Task: estimate the PET-OMAD-S (machine-learned potential) result for B3NP2 in #44 (ε_[001] = +3.6%, uniaxial).
Answer: mean atomic volume 9.7 Å³/atom

Q: What does PET-OMat-S (machine-learned potential) give for Lu2RuNi3 in #166?
A: The mean atomic volume is 15.3 Å³/atom.

Q: What does PET-OMAD-S (machine-learned potential) give for InAlPAs in Pmm2?
A: The mean atomic volume is 24.0 Å³/atom.

Task: estimate the LDA result for ordered AgInSe0.5S0.5Te in #1.
Answer: mean atomic volume 27.9 Å³/atom